{"formula": "hexagonal SrTe(10-10) slab", "sg": "#194", "case": "11.9 Å film", "xc": "DFT-r2SCAN", "specific surface energy [J/m^2]": 0.50}